Calculated properties

We ran r2SCAN+rVV10 on a 5-atom rhenium nucleus on clean θ-TaN(0001) (Ta-terminated) (lowest-energy isomer identified, without surface reaction) (remark: this method missed its lab check; a larger cell may hold a lower, longer shape; the program warned about an electronic state; the slab's magnetism may be an artefact) and found that its energy per atom to break the cluster up completely into isolated adatoms on the surface is 0.17 eV, its detachment energy of one atom to an isolated adatom is 0.15 eV, its E<sub>f</sub>/atom, referenced to the bulk metal is 0.84 eV, its E<sub>bind</sub> per atom, free-atom reference (positive = stable) is 7.12 eV and its energy required to break up into separate 3- and 2-atom clusters on the surface is 0.78 eV.
When Pd2 adsorbed on clean wurtzite ZnO(10-10) (lowest-energy isomer identified, without surface reaction) is calculated with GGA-PBEsol (remark: the same calculation in r2SCAN+rVV10 missed its lab check), the energy per atom to break the cluster up completely into isolated adatoms on the surface is 0.32 eV, the detachment energy of one atom to an isolated adatom is 0.63 eV, the E<sub>f</sub>/atom, referenced to the bulk metal is 2.06 eV and the E<sub>bind</sub> per atom, free-atom reference (positive = stable) is 2.38 eV.